Calculated properties

1. α-MoO$_3$ (010), clean surface, etch step ClF3(g) → ClF2 (on 1 O) + F (on 1 Mo) (ClF3 breaking its Cl-F bond), 1.29 nm² supercell: r2SCAN+rVV10 (remark: not checked against measurements; the slab may be too thin) activation barrier (from the adsorbed state) 0.52 eV, transition-state energy (relative to the separated reactants) 0.12 eV, reverse barrier 0.09 eV, overall barrier (largest rise from any state to a later one) 0.52 eV
2. unsupported 4-cation-layer (100) slab cleaved from ferroelectric o-Hf$_{0.5}$Zr$_{0.5}$O$_2$ (Pca21), 2 H$_2$O adsorbed for every 26 Å² of each face, alternately stacked Hf and Zr planes, polar direction parallel to c: LDA on r2SCAN+rVV10 geometries (remark: not checked against measurements; sensitive to the arrangement of H) vacuum level at the polarization's positive face minus that at its negative face -0.39 eV